compound  space group  case  theory  remark  result
Ag₂ZnSiSTe₃  Cm  -  TM  -  atomic volume 26 A^3/atom
Zr₂WMo  P4mm  -  HSE06 hybrid DFT  doubtful: it includes the strain energy of another functional's geometry  ΔHf 0.1 eV per atom
ScPd₅Sb  P4/mmm  -  r2SCAN meta-GGA  -  density ρ 9.674 g/cm³; mean nearest-neighbor separation 2.699 Å; lattice parameter along the a axis 4.047 Å; unit cell dimension c 7.324 Å; average of the 8 shortest interatomic distances from the Sb site 2.657 Å
Ba₃Mg₂ZnCu₆  C2/m  -  r2SCAN meta-GGA  -  ΔHf -0.1 eV per atom
HfZrO₄  Cmmm  at 6 GPa  r2SCAN meta-GGA  -  atomic volume 12 A^3/atom
Pt₇Ni₂  P3̄1m  at 7.5 GPa  r2SCAN meta-GGA  -  magnetic moment per atom 0.4 Bohr magnetons per atom
Sr2SnO4  Pbam  -  DFT (PBEsol)  -  lowest ω_opt(Γ) (< 0 if imaginary) 89.59 1/cm; average lattice thermal conductivity at room temperature 8.039 W/m·K; average lattice thermal conductivity of the isotopically pure crystal at room temperature 8.090 W/m·K
MgAl3  I4/mmm  on the lattice of VAl3  DFT-LDA  -  DOS near EF (about ±0.2 eV) 0.343 states/eV per atom; Fermi-surface average of vF 12.74 10⁵ m/s
TiOsAl₂  F4̄3m  -  SevenNet-l3i5 (machine-learned potential)  -  single-crystal elastic constant C11 147.3 GPa; single-crystal elastic constant C12 212.6 GPa; single-crystal elastic constant C44 81.68 GPa
Mo  Im-3m  +1.6% biaxial strain in the (111) plane  PET-OMAD-S (machine-learned potential)  -  E(ε) − E(0) 8.063 meV atom⁻¹; mean in-plane stress σ∥ (positive = tensile) 5.315 GPa
ScHfCu4  P4/mmm  -  PET-MAD-S 1.6 (machine-learned potential)  -  ΔHf -0.2 eV per atom
CaZn₂In  P4/mmm  -  vdW-DF-cx  -  single-crystal elastic constant C33 75.34 GPa; single-crystal elastic constant C44 42.56 GPa; Voigt-Reuss-Hill Poisson ratio ν_VRH 0.246; aggregate compressional wave velocity VP 4.044 km s⁻¹; S-wave velocity of the polycrystalline material 2.348 km s⁻¹; Debye temperature from elastic constants 281.5 K
Hg₄BeSeTe₄  R3m  -  DFT (PBEsol)  -  atomic volume 31 A^3/atom
Mg₂ZnO₃  Cc  -  r2SCAN meta-GGA  -  shortest Zn–X distance (X in the first shell) 1.981 Å; longest Zn–neighbour distance in the first coordination sphere 1.988 Å
BaCaAs2  P-6m2  -  optB88-vdW  without LO-TO splitting  highest-frequency Γ mode without LO–TO splitting 213 1/cm
W2SnSe4STe  Cm  -  r2SCAN+rVV10  doubtful: the cell and its end members may not have kept one structure  energy relative to the composition-weighted average of W₂SnS₅Te and W₂SnSe₅Te in their Cm forms -8.196 meV atom⁻¹
Ti2V2Pt  I4/mmm  -  r2SCAN meta-GGA  -  intrinsic resistivity at 300 K 38 μΩ cm
Pt₃TeS₃Se₂  P3m1  -  rVV10  -  DOS near EF (about ±0.2 eV) 0.231 states/eV per atom; G_Hill 33.22 GPa; VRH-averaged elastic modulus E 83.22 GPa; single-crystal elastic constant C11 167.2 GPa; single-crystal elastic constant C12 54.75 GPa; single-crystal elastic constant C13 36.18 GPa
B2 TiRu  -  -3% uniaxial strain along [111]  r2SCAN meta-GGA  -  DOS near EF (about ±0.2 eV) 0.226 states/eV per atom; Fermi-surface average of vF 7.554 10⁵ m/s; E(ε) − E(0) 10.70 meV atom⁻¹; longitudinal stress in uniaxial tension (+) or compression (−) -7.988 GPa
HgPbTeSe  Pmm2  -  MGGAC  -  calculated band gap 0.5 eV
Au₃In  Pm3̄m  -  rev-vdW-DF2  -  DOS near EF (about ±0.2 eV) 0.316 states/eV per atom; Fermi-surface average of vF 11.87 10⁵ m/s
Rb₂HCl  P4/mmm  -  PET-OMAD-S (machine-learned potential)  -  G_Hill 8.95 GPa; VRH-averaged elastic modulus E 22.15 GPa; maximum phonon frequency at Γ (simulation cell) 457.7 1/cm; energy relative to the composition-weighted average of RbCl and RbH in their Fm3̄m forms 18.59 meV atom⁻¹; Voigt-Reuss-Hill Poisson ratio ν_VRH 0.237; aggregate compressional wave velocity VP 3.120 km s⁻¹
MgAu₂F₈  C2/m  -  HSE06+D3(BJ)  doubtful: the cell is unstable against strain in DFT  bulk modulus B0 31 GPa
YAu₃Ge  P4mm  -  AM05  -  calculated band gap 0.0 eV